Simulation summary

ωB97M-V//ωB97X-D3(BJ) run on O-atom loss on electron ionization of gaseous AsOCl3 (products: AsCl3⁺ + O + 2 e⁻) (remark: not checked against measurements) finished: Eth (thermochemical, 0 K) = 13.23 eV
B2GP-PLYP-D3(BJ)//ωB97X-D3(BJ) run on gas-phase ion-pair process e⁻ + Sn(SH)4 → Sn(SH)3⁺ + SH⁻ + e⁻ (remark: not checked against measurements) finished: Eth (thermochemical, 0 K) = 7.84 eV
PBE0-D3(BJ)//ωB97X-D3(BJ) run on ScF⁻ + O dissociation channel of electron attachment to an isolated ScOF molecule (remark: not checked against measurements) finished: Eth (thermochemical, 0 K) = 5.74 eV
B2GP-PLYP-D3(BJ)//ωB97X-D3(BJ) run on electron-impact ion-pair formation from gas-phase RuS2 giving RuS⁺ and S⁻ (remark: not checked against measurements; a ground state's spin is unsure) finished: Eth (thermochemical, 0 K) = 10.37 eV
B2GP-PLYP-D3(BJ)//ωB97X-D3(BJ) run on the gas-phase dissociative electron attachment e⁻ + InO → In⁻ + O (remark: not checked against measurements; an atom's spin-orbit lowering may be too small) finished: Eth (thermochemical, 0 K) = 3.06 eV
ωB97M-V//ωB97X-D3(BJ) run on gas-phase dissociative electron attachment e⁻ + TaF4(OSiMe3) → TaF3(OSiMe3)⁻ + F (remark: not checked against measurements) finished: Eth (thermochemical, 0 K) = 4.46 eV
ωB97M-V//ωB97X-D3(BJ) run on gas-phase EI fragmentation pathway MnBr(CO)2 + e⁻ → [MnBr(CO)]⁺ + CO + 2e⁻ (remark: not checked against measurements) finished: Eth (thermochemical, 0 K) = 7.72 eV
PBE0-D3(BJ)//ωB97X-D3(BJ) run on the gas-phase dissociative electron attachment e⁻ + MoMeCl4 → MoCl4 + CH3⁻ (remark: not checked against measurements) finished: Eth (thermochemical, 0 K) = 1.03 eV
CCSD(T)//ωB97X-D3(BJ) run on the gas-phase dissociative electron attachment e⁻ + GaFBr2 → GaBr2⁻ + F (remark: not checked against measurements) finished: Eth (thermochemical, 0 K) = 2.05 eV
B2GP-PLYP-D3(BJ)//ωB97X-D3(BJ) run on the gas-phase dissociative electron attachment e⁻ + ZrCpF3 → ZrCpF2⁻ + F (remark: not checked against measurements) finished: Eth (thermochemical, 0 K) = 5.96 eV
r2SCAN-D4//ωB97X-D3(BJ) run on gas-phase dissociative ionization e⁻ + Mo(O)MeCl → Mo(O)Me + Cl⁺ + 2 e⁻ (remark: not checked against measurements) finished: Eth (thermochemical, 0 K) = 17.72 eV
ωB97M-V//ωB97X-D3(BJ) run on gas-phase dissociative electron attachment e⁻ + ZnMe(OiPr) → ZnMe + OiPr⁻ (remark: not checked against measurements) finished: Eth (thermochemical, 0 K) = 2.07 eV
r2SCAN-D4//ωB97X-D3(BJ) run on gas-phase dissociative electron attachment e⁻ + SrCp → Sr + Cp⁻ (remark: not checked against measurements) finished: Eth (thermochemical, 0 K) = 1.52 eV
B2GP-PLYP-D3(BJ)//ωB97X-D3(BJ) run on gas-phase EI fragmentation pathway CH3CHFCH3 + e⁻ → [CH3CHF]⁺ + CH3 + 2e⁻, parent molecule: 2-fluoropropane (remark: this method's mean absolute error is over its lab check's limit) finished: Eth (thermochemical, 0 K) = 11.65 eV
PBE0-D3(BJ)//ωB97X-D3(BJ) run on gas-phase ion-pair formation e⁻ + HfCp(OH)3 → HfCp(OH)2⁺ + OH⁻ + e⁻ (remark: not checked against measurements) finished: Eth (thermochemical, 0 K) = 9.47 eV
ωB97M-V//ωB97X-D3(BJ) run on dissociative electron ionisation of isolated W(CO)(PH3) (products: W(PH3), CO⁺, 2 e⁻) (remark: not checked against measurements; a ground state's spin is unsure) finished: Eth (thermochemical, 0 K) = 15.55 eV
r2SCAN-D4//ωB97X-D3(BJ) run on gas-phase ion-pair formation e⁻ + NEt2 → CH3CHNCH2CH3⁺ + H⁻ + e⁻, parent molecule: diethylaminyl radical (remark: not checked against measurements) finished: Eth (thermochemical, 0 K) = 9.01 eV
B2GP-PLYP-D3(BJ)//ωB97X-D3(BJ) run on the gas-phase dissociative electron attachment e⁻ + Ge(NMe2)2 → Ge(NMe2) + NMe2⁻ (remark: not checked against measurements) finished: Eth (thermochemical, 0 K) = 2.47 eV
r2SCAN-D4//ωB97X-D3(BJ) run on the gas-phase dissociative ionization e⁻ + HfCl(OEt) → Hf(OEt)⁺ + Cl + 2 e⁻ (remark: not checked against measurements; the spin-orbit correction may lower a closed shell slightly too much) finished: Eth (thermochemical, 0 K) = 11.29 eV
B2GP-PLYP-D3(BJ)//ωB97X-D3(BJ) run on gas-phase ion-pair formation e⁻ + GeCl3(acac) → GeCl2(acac)⁺ + Cl⁻ + e⁻, acac: acetylacetonato (remark: not checked against measurements) finished: Eth (thermochemical, 0 K) = 5.80 eV
PBE0-D3(BJ)//ωB97X-D3(BJ) run on dissociation of an isolated BH2(CO) molecule into BH(CO) and H⁻ upon capture of a free electron (remark: not checked against measurements) finished: Eth (thermochemical, 0 K) = 3.11 eV
ωB97M-V//ωB97X-D3(BJ) run on gas-phase dissociative electron attachment e⁻ + SbHMe2 → SbHMe + CH3⁻ (remark: not checked against measurements) finished: Eth (thermochemical, 0 K) = 2.40 eV
CCSD(T)//ωB97X-D3(BJ) run on gas-phase dissociative ionization e⁻ + TaO(OMe) → Ta(OMe) + O⁺ + 2 e⁻ (remark: not checked against measurements; spin-contaminated) finished: Eth (thermochemical, 0 K) = 21.70 eV
CCSD(T)//ωB97X-D3(BJ) run on gas-phase dissociative electron attachment e⁻ + SnMe3 → SnMe2⁻ + CH3 (remark: not checked against measurements) finished: Eth (thermochemical, 0 K) = 0.87 eV
r2SCAN-D4//ωB97X-D3(BJ) run on F⁺ fragment ion production via e⁻ + ReF2 → ReF + F⁺ + 2e⁻ in the gas phase (remark: not checked against measurements; a ground state's spin is unsure) finished: Eth (thermochemical, 0 K) = 23.20 eV
ωB97M-V//ωB97X-D3(BJ) run on dissociation of an isolated WClBr2 molecule into WBr2 and Cl⁻ upon capture of a free electron (remark: not checked against measurements) finished: Eth (thermochemical, 0 K) = 0.85 eV
r2SCAN-D4//ωB97X-D3(BJ) run on the gas-phase dissociative ionization e⁻ + Ni(CO)3(NCMe) → Ni(CO)2(NCMe)⁺ + CO + 2 e⁻, NCMe: acetonitrile (remark: not checked against measurements; the double hybrid and the other functionals disagree) finished: Eth (thermochemical, 0 K) = 8.47 eV
r2SCAN-D4//ωB97X-D3(BJ) run on electron-impact ion-pair formation from gas-phase SbCl3(NH3) giving SbCl2(NH3)⁺ and Cl⁻ (remark: not checked against measurements) finished: Eth (thermochemical, 0 K) = 6.43 eV
PBE0-D3(BJ)//ωB97X-D3(BJ) run on gas-phase ion-pair formation e⁻ + tBu-dad → (CH3)2CNCHCHNC(CH3)3⁺ (rearranged) + CH3⁻ + e⁻, parent molecule: 1,4-di-tert-butyl-1,4-diazabutadiene (remark: not checked against measurements) finished: Eth (thermochemical, 0 K) = 8.17 eV
B2GP-PLYP-D3(BJ)//ωB97X-D3(BJ) run on fragmentation of gaseous Ta(SiH3)F4 into TaF4 and SiH3⁻ upon electron capture (remark: not checked against measurements) finished: Eth (thermochemical, 0 K) = 1.14 eV
ωB97M-V//ωB97X-D3(BJ) run on the gas-phase dissociative ionization e⁻ + SiH2(NCMe) → SiH(NCMe)⁺ + H + 2 e⁻, NCMe: acetonitrile (remark: not checked against measurements) finished: Eth (thermochemical, 0 K) = 9.21 eV
CCSD(T)//ωB97X-D3(BJ) run on gas-phase ion-pair formation e⁻ + BMe2(OMe) → BMe(OMe)⁺ + CH3⁻ + e⁻ (remark: not checked against measurements) finished: Eth (thermochemical, 0 K) = 10.02 eV